formula & symmetry & functional & result \\
\hline
CoPa$_2$O$_6$ & #12 & harmonic phonons (r2SCAN+U, with PBEsol+U's Born charges) & lowest optical phonon at Γ (negative if imaginary) by r2SCAN+U -42 cm⁻¹; highest phonon at Γ without the LO shift by r2SCAN+U 653 cm⁻¹; lowest phonon among the waves that double the cell (negative if imaginary) by r2SCAN+U -100 cm⁻¹; most imaginary phonon (negative, or 0 if there is none) by r2SCAN+U -100 cm⁻¹; top of the phonon spectrum by r2SCAN+U 683 cm⁻¹ \\
PbHfCl$_6$ & #163 & r2SCAN & electronic permittivity by r2SCAN 3.87 \\
Mn$_4$Ni$_4$SnAs$_3$ & #215 & r2SCAN & theoretical band gap 0.00 eV \\
NaNiInF6 & P321 & r2SCAN+U & energy of formation -2.70 eV per atom \\
CuTaS$_2$ & #186 & PBE & energy of formation -0.78 eV per atom \\
CdV$_2$O$_6$ & #6 & HSE06 & theoretical band gap 3.78 eV \\
NbRe$_2$B & #62 & r2SCAN & net moment 0.00 μB per atom \\
NaZn$_4$Sb$_3$ & #187 & r2SCAN & net moment 0.00 μB per atom \\